crystal  case  functional  remark  core-level Hf 4f7/2 binding-energy shift (relative to Hf bonded to O and 11 C in gaseous Hf(MeCp)2Me(OMe)) [eV]
hydroxylated monoclinic HfO2(-111) surface (2.3 terminal OH/nm², 2.3 bridging OH/nm²)  Hf atom (in C8H13HfO; bonded to O and 6 C, and to 2 O of the surface) of the adsorbed product of the step O-H* + Hf(MeCp)2Me(OMe) → O-Hf(MeCp)Me(OMe)* + MeCpH, coverage = 0.76/nm2  PBEsol ΔSCF on r2SCAN+rVV10 geometries  not checked against measurements; the product may have lower forms; less sure for a transition metal in a compound  0.11